antipolar o-Hf0.5Zr0.5O2 (Pbca) with 3.12% Sr cation substitution compensated by 1.56% vacancies on the O sublattice, clamped to the polar phase's (001) plane at 0% biaxial strain, in its own lowest orientation, one quasi-random Zr16Hf15SrO63 cell by PBEsol (remark: not checked against measurements) => calculated Eg (counting any defect levels) 3.89 eV
gaseous Sn(HCOO)(CH3)3 by ωB97X-D3(BJ) => magnitude of the dipole moment 2.34 D
gas-phase oxidative addition of HF to RhH(CO)3 to form RhH2F(CO)3 by transition-state theory with Eckart tunneling on ωB97M-V//ωB97X-D3(BJ) (remark: this method missed its lab check on rates; may be far slower at low pressure) => log₁₀ reaction probability per collision (100 °C, high-pressure limit) -22.4, log₁₀ reaction probability per collision (200 °C, high-pressure limit) -18.5, log₁₀ reaction probability per collision (300 °C, high-pressure limit) -16.0, log₁₀ reaction probability per collision (400 °C, high-pressure limit) -14.2
clean Rh(111) surface, band of the C-H stretch of CH3 bonded to N (the lower in wavenumber of 2 such; 2 modes per cell) at the reacting site before the step NMe2* + H* → HNMe2 (earlier: HNMe2 dissociates at a bond to H), 1.0 nm² cell by rev-vdW-DF2 => mean length of the bonds involved in the stretch 1.115 Å
single In-for-Si substitution 3.4 Å under the mixed Si–Ti termination of TiSi(210), axes b < c < a by r2SCAN+rVV10 on rescaled rev-vdW-DF2 geometries (remark: the same calculation in rev-vdW-DF2 missed its lab check on pure metals) => substitution energy of In for Si (In referenced to gas-phase InH3 minus 3/2 H2, Si to solid Si) 0.39 eV, energy of segregation from the corresponding site 5.0 Å deep to this site (negative if favorable) 0.15 eV
*CCHCHCHCCHCHC + *O → *CCHCHCCCHCHC + *OH on Pt(111) by optB88-vdW//rev-vdW-DF2 (remark: not checked against measurements) => reaction energy for separately adsorbed reactants and products -0.07 eV
Si-H bond cleavage of cluster SiH(GeH3)2-H (SiGe model) by H2O(aq) helped by NH3, 3 further explicit waters, etchant at 1 mol/L, associative path by r2SCAN-D4/SMD//B3LYP-D4 (remark: this method missed its lab check) => free energy of the pre-reaction complex with respect to the isolated reactants at 25 °C 29.3 kJ/mol, first transition-state free energy with respect to infinitely separated reactants (silicon–oxygen bond formation and hydrogen transfer, 25 °C) 72.4 kJ/mol, ΔG for forming the first intermediate, an adduct, from the separate reactants at 25 °C 57.7 kJ/mol, free energy of intermediate 2, with the bond cleaved and a new group on the centre, relative to the isolated reactants at 25 °C 85.3 kJ/mol, free energy of the product complex with respect to the isolated reactants at 25 °C -40.8 kJ/mol
a-In–Ga–Zn–O with cation ratio In:Ga:Zn = 3:1:1, In atom (neighbours O at 2.07, 2.08, 2.10, 2.13 and 2.23 Å; nearest metal Zn at 3.05 Å; 2.74 Å from the defect) at interstitial H (charge +1; as a hydroxyl; nearest metals In at 2.6 Å, Ga at 2.7 Å, In at 2.7 Å, In at 2.9 Å and In at 3.0 Å) by r2SCAN ΔSCF (remark: not checked against measurements; a learned potential made the glass; without the cell's charged background, about 0.2 eV higher per unit of positive charge) => core-electron binding energy shift ΔCEBE of In 3d from the In mean in the defect-free film 0.49 eV